Calculated properties

* Br⁻ formation from gas-phase IrClBr⁻ by neutral loss of IrCl: ωB97M-V//ωB97X-D3(BJ) (remark: not checked against measurements) ΔE_diss(0 K) 3.19 eV
* the gas-phase dissociation SiEtCl3⁻ → SiEtCl2⁻ + Cl: ωB97M-V//ωB97X-D3(BJ) (remark: not checked against measurements) ΔE_diss(0 K) 2.83 eV
* gas-phase dissociation SiMeBr2⁺ → SiBr2⁺ + CH3: ωB97M-V//ωB97X-D3(BJ) (remark: not checked against measurements) ΔE_diss(0 K) 4.17 eV
* the gas-phase dissociation VO2Br⁺ → VO2⁺ + Br: ωB97M-V//ωB97X-D3(BJ) (remark: not checked against measurements) ΔE_diss(0 K) 1.49 eV